First-principles data

LaAuAsH in P3m1 by DFT-HSE06 => theoretical electronic band gap 0.8 eV